DFT results

Si(100)-(2×1), with one H on each dimer atom, after adding 5.1 HF per nm², one impact of a neutral 25 eV Ar atom, incident along the normal, on a line that passes 1.55 Å from F 0.4 Å above the top and 1.44 Å from Si 0.5 Å below the top, slab at 0 K, depths below the host's highest atom, negative above it; r²SCAN molecular dynamics (remark: one trajectory, not a mean); instantaneous separation r between the projectile and its nearest neighbour at 1.2 fs 3.26 Å; instantaneous separation r between the projectile and its nearest neighbour at 7.1 fs 2.71 Å; instantaneous separation r between the projectile and its nearest neighbour at 13 fs 2.22 Å; instantaneous separation r between the projectile and its nearest neighbour at 19 fs 1.93 Å; instantaneous separation r between the projectile and its nearest neighbour at 21.5 fs 1.91 Å; instantaneous separation r between the projectile and its nearest neighbour at 25.4 fs 2.00 Å